| formula | symmetry | case | theory | remark | result |
|---|---|---|---|---|---|
| hexagonal LiO | - | uniaxially strained by +1.6% along [11-20], zero transverse strain | PET-OMat-S (machine-learned potential) | - | energy difference ΔE with respect to the unstrained lattice 1.006 meV atom⁻¹; uniaxial tensile stress (negative in compression) 2.454 GPa |
| ZnGeO3 | C2/c, monoclinic | uniaxially strained by +3.6% along [001], zero transverse strain | GGA-PBE | - | energy difference ΔE with respect to the unstrained lattice 6.690 meV atom⁻¹; uniaxial tensile stress (negative in compression) 5.002 GPa |
| SnO | - | 2D form, +4% uniaxial strain along the shortest lattice vector, other dimensions fixed | PBE+D3(BJ) | - | energy difference ΔE with respect to the unstrained lattice 6.028 meV atom⁻¹; σ_2D (uniaxial, tensile positive) 1.368 N/m |
| Zr3HfS2Se6 | Pm, monoclinic | uniaxially strained by +3% along [010], zero transverse strain | GFN1-xTB (tight binding) | doubtful: it relaxed to a cell whose proportions differ from the given one's by over 8% | energy difference ΔE with respect to the unstrained lattice 5.663 meV atom⁻¹; uniaxial tensile stress (negative in compression) 2.482 GPa |
| antifluorite Li2Se | Fm-3m, cubic | (110) plane strained biaxially by +1% | GGA-PBEsol | - | energy difference ΔE with respect to the unstrained lattice 0.833 meV atom⁻¹; mean biaxial stress (tension positive) 0.779 GPa |
| SnZnPAs | I2_12_12_1, orthorhombic | (001) plane strained biaxially by +1% | GGA-PBE | - | energy difference ΔE with respect to the unstrained lattice 1.326 meV atom⁻¹; mean biaxial stress (tension positive) 0.890 GPa |
| Al6GaInN8 | Pm, monoclinic | +1.2% [010] uniaxial strain | PET-MAD-S 1.6 (machine-learned potential) | - | energy difference ΔE with respect to the unstrained lattice 1.457 meV atom⁻¹; uniaxial tensile stress (negative in compression) 3.507 GPa |
| Sr2HfTiO6 | Pmm2 | +1.2% shear strain between [001] and [010] | SevenNet-l3i5 (machine-learned potential) | - | energy difference ΔE with respect to the unstrained lattice 0.427 meV atom⁻¹; tangential stress 0.852 GPa |
| ZnCu2Ni | P4/mmm, tetragonal | (001) plane strained biaxially by +2% | PET-MAD-S 1.6 (machine-learned potential) | - | energy difference ΔE with respect to the unstrained lattice 4.966 meV atom⁻¹; mean biaxial stress (tension positive) 3.151 GPa |
| Si7Ge3Sn4 | Imm2, orthorhombic | +1% [010] uniaxial strain | GFN1-xTB (tight binding) | - | energy difference ΔE with respect to the unstrained lattice 0.594 meV atom⁻¹; uniaxial tensile stress (negative in compression) 0.706 GPa |
| InBr | Cmcm, orthorhombic | +2% [100] uniaxial strain | LDA | - | energy difference ΔE with respect to the unstrained lattice 0.494 meV atom⁻¹; uniaxial tensile stress (negative in compression) 0.338 GPa |
| Sc2GeSiO7 | Cm, monoclinic | (010) plane strained biaxially by +1.6% | rigid-ion Morse (force field) | - | energy difference ΔE with respect to the unstrained lattice 4.111 meV atom⁻¹; mean biaxial stress (tension positive) 3.389 GPa |
| Cd2TiSnO6 | R3 | +2% biaxial strain in the (0001) plane | PET-OMAD-S (machine-learned potential) | - | energy difference ΔE with respect to the unstrained lattice 8.956 meV atom⁻¹; mean biaxial stress (tension positive) 5.724 GPa |
| cubic Cs3AlF6 | Fm-3m | -1% uniaxial strain along [110] | PET-MAD-S 1.6 (machine-learned potential) | - | energy difference ΔE with respect to the unstrained lattice 0.158 meV atom⁻¹; uniaxial tensile stress (negative in compression) -0.254 GPa |
| ordered Sn0.3Ge0.4Si0.3 | Cm, monoclinic | (11-20) plane strained biaxially by +2% | PET-MAD-S 1.6 (machine-learned potential) | - | energy difference ΔE with respect to the unstrained lattice 7.799 meV atom⁻¹; mean biaxial stress (tension positive) 2.376 GPa |
| Ta3NbO10 | Pm | +1.5% shear strain between [100] and [001] | GGA-PBE | - | energy difference ΔE with respect to the unstrained lattice 0.560 meV atom⁻¹; tangential stress 0.838 GPa |
| Ni2KSe2 | I4/mmm, tetragonal | (001) plane strained biaxially by -1% | PET-MAD-S 1.6 (machine-learned potential) | - | energy difference ΔE with respect to the unstrained lattice 0.430 meV atom⁻¹; mean biaxial stress (tension positive) -0.343 GPa |
| Fe4DyLu | F-43m, cubic | (001) plane strained biaxially by -2.4% | MACE-MPA-0 (machine-learned potential) | - | energy difference ΔE with respect to the unstrained lattice 9.506 meV atom⁻¹; mean biaxial stress (tension positive) -4.059 GPa |
| HfZrO4 | Cmmm | +3% biaxial strain in the (001) plane | SCAN | - | energy difference ΔE with respect to the unstrained lattice 23.92 meV atom⁻¹; mean biaxial stress (tension positive) 10.39 GPa |
| SiC7 | P-43m, cubic | (001) plane strained biaxially by +2.4% | GGA-PBEsol | - | energy difference ΔE with respect to the unstrained lattice 18.62 meV atom⁻¹; mean biaxial stress (tension positive) 18.02 GPa |
| Ta2Si | I4/mcm, tetragonal | (001) plane strained biaxially by +1.5% | PET-OMAD-S (machine-learned potential) | - | energy difference ΔE with respect to the unstrained lattice 6.441 meV atom⁻¹; mean biaxial stress (tension positive) 4.333 GPa |
| zinc-blende GaAs | F-43m, cubic | -3% [001] uniaxial strain | WC | - | energy difference ΔE with respect to the unstrained lattice 4.910 meV atom⁻¹; uniaxial tensile stress (negative in compression) -2.200 GPa |
| InCu2ScO4 | P-3m1, trigonal | -2% [1-100] uniaxial strain | GGA-PBE | - | energy difference ΔE with respect to the unstrained lattice 2.669 meV atom⁻¹; uniaxial tensile stress (negative in compression) -2.942 GPa |
| Ti8C5 | R-3m, rhombohedral | +1.5% [0001] uniaxial strain | GFN1-xTB (tight binding) | - | energy difference ΔE with respect to the unstrained lattice 2.127 meV atom⁻¹; uniaxial tensile stress (negative in compression) 3.727 GPa |
| Ti8BiO7 | Cmmm | +2.4% biaxial strain in the (001) plane, other dimensions held | GGA-PBE | doubtful | energy difference ΔE with respect to the unstrained lattice 15.61 meV atom⁻¹ |
| ordered Al1.5Ga0.5S3 | R3, rhombohedral | +2.25% [0001] uniaxial strain | GGA-PBEsol | - | energy difference ΔE with respect to the unstrained lattice 3.878 meV atom⁻¹; uniaxial tensile stress (negative in compression) 3.388 GPa |
| rutile TiO2 | P4_2/mnm, tetragonal | -1% [100] uniaxial strain | GGA-PBEsol | - | energy difference ΔE with respect to the unstrained lattice 0.442 meV atom⁻¹; uniaxial tensile stress (negative in compression) -1.194 GPa |
| wurtzite CdTe | - | +1% [1-100] uniaxial strain | GGA-PBE | - | energy difference ΔE with respect to the unstrained lattice 0.433 meV atom⁻¹; uniaxial tensile stress (negative in compression) 0.382 GPa |
| beta-NiMn | - | +2.4% biaxial strain in (110), no Poisson relaxation | PET-OMat-S (machine-learned potential) | not the ground state | energy difference ΔE with respect to the unstrained lattice 14.77 meV atom⁻¹; mean biaxial stress (tension positive) 7.528 GPa |
| PtW | Pmma, orthorhombic | -3% biaxial strain in (100), no Poisson relaxation | CHGNet 0.3.0 (machine-learned potential) | - | energy difference ΔE with respect to the unstrained lattice 68.25 meV atom⁻¹; mean biaxial stress (tension positive) -25.02 GPa |
| AlGaO3 | Cm, monoclinic | (001) plane strained biaxially by -1% | SevenNet-0+D3(BJ) (machine-learned potential) | - | energy difference ΔE with respect to the unstrained lattice 2.040 meV atom⁻¹; mean biaxial stress (tension positive) -3.258 GPa |
| SnZrS4 | P3m1, trigonal | +1.5% shear, axes [1-100] and [0001] | PET-OMat-S+D3(BJ) (machine-learned potential) | - | energy difference ΔE with respect to the unstrained lattice 0.116 meV atom⁻¹; tangential stress 0.117 GPa |